DFT results

With DFT-r2SCAN, we obtain for post-spinel NaRu2O4 a largest spin moment within a sphere of 0.80 μB and a best other order less best altermagnet of -13 meV per magnetic atom.

With r2SCAN + spin-orbit coupling, we obtain for ThP4O12 [P-1] a valence spin splitting of 0.00 meV, a valence spin splitting coefficient α of 0.00 eV Å, a conduction spin splitting of 0.00 meV and a conduction spin splitting coefficient α of 0.00 eV Å.

With DFT-r2SCAN, we obtain for orthorhombic PdAu6In [Amm2] an absorption of a small sphere in water (400 to 700 nm) of 25 μm²/μm³ and an absorption of a small sphere in water (700 to 1350 nm) of 2.9 μm²/μm³.

Calculations on orthorhombic Co4Pt [Imma] with DFT-r2SCAN yield a plasma frequency of 5.19 eV, a rms Fermi velocity of 4.51 ×10⁵ m/s, a resistivity times mean free path of 11.7 ×10⁻¹⁶ Ω m², a lowest plasma frequency of 4.91 eV, a highest plasma frequency of 5.70 eV and a resistivity times mean free path along best axis of 9.27 ×10⁻¹⁶ Ω m².

With DFT-r2SCAN, we obtain for orthorhombic Mg6Au5As [Immm] a permittivity at 633 nm (ε1) of -22 and a permittivity at 633 nm (ε2) of 17.

With DFT-r2SCAN, we obtain for CaNi3CuB [P6/mmm] a bulk modulus of 138 GPa.

Calculations on monoclinic RbEuW2O8 [C2/c] with DFT-r2SCAN yield an energy of formation of -2.62 eV/atom.

With DFT-r2SCAN, we obtain for orthorhombic Yb2Ge [Pnma] a mean Bader basin volume (Yb) of 19.7 Å³ and a mean Bader basin volume (Ge) of 37.8 Å³.

With r2SCAN+rVV10, we obtain for monoclinic Sr2SnBiAs [P21/m] a nearest neighbours (Sn–As) of 2.70 Å, a nearest neighbours (Sn–Bi) of 2.98 Å and a nearest neighbours (Sr–As) of 3.01 Å.

Calculations on monoclinic PbTiF5 [C2/c] with r2SCAN+U shifted to the HSE06 gap yield an onset of direct absorption at 1 per μm of 4.28 eV, a calculated onset above band gap of 0.78 eV, an onset of direct absorption at 10 per μm of 7.32 eV, a direct absorption at 589 nm of 0.00 per μm and an efficiency of an ideal solar cell 0.5 μm thick by direct absorption of 0.1 %.

With DFT-r2SCAN, we obtain for monoclinic Ca3Zn3In [C2/m] a resistivity times mean free path along worst axis of 29.5 ×10⁻¹⁶ Ω m².

Calculations on EuMnH5 [Pnma] with DFT-r2SCAN yield a mean Bader basin volume (Eu) of 17.9 Å³, a mean Bader basin volume (Mn) of 10.2 Å³ and a mean Bader basin volume (H) of 6.5 Å³.